Computed values

1. AgReF6 [R-3, rhombohedral]: r²SCAN rate of change of the band gap with pressure -70.2 meV/GPa, calculated hydrostatic deformation potential of the gap (dE_g/dlnV) 1.02 eV, calculated hydrostatic deformation potential of the lowest direct gap (dE/d ln V) 0.51 eV, d(log moment)/d(log volume) -0.03, hydrostatic bulk modulus 14.6 GPa